Crystal; Symmetry; Functional; Result
Ti3Co7B2; R-3m; DFT (PBE); magnetic moment per atom 0.00 Bohr magnetons per atom
orthorhombic Ag4Y3Ge4; Immm; DFT (r2SCAN); enthalpy of formation -0.57 eV per atom
Mn4AsBr5; Cm; r2SCAN+U+rVV10; magnetic moment per atom 0.00 Bohr magnetons per atom
tetragonal Cu2CaO4; I41/a; DFT (PBEsol); mean atomic volume 10.8 Å³ per atom